First-principles data

When polar orthorhombic (Pca21) HfO2 with Be on 3.12% of the cation sites and compensating vacancies on 1.56% of the O sites ((111) film at +2% biaxial strain, one quasi-random Hf31BeO63 cell, uniform polarization reversal through the tetragonal structure) is calculated with HSE06 on r²SCAN+rVV10 geometries (remark: the tetragonal structure is distorted), the theoretical VBM–CBM gap (at the transition state) is 5.84 eV.

We ran rev-vdW-DF2 on an ordered monolayer of the aminosilane C16H37NSi (O-H* + R-SiMe2(NMe2) → O-SiMe2R* + HNMe2, R = dodecyl) on hydroxylated rutile SnO2(110), with 4.7 terminal OH and 4.7 bridging OH per nm² (coverage 2.33 molecules nm⁻², 1 per surface cell) (remark: sensitive to the slab's thickness) and found that its total number of gauche linkages in the tails is 0 per cell, its average number of bonds between adsorbate and surface, N<sub>b</sub> is 1 per molecule and its length of the bond between the molecule's silicon atom and the surface oxygen atom is 1.69 Å.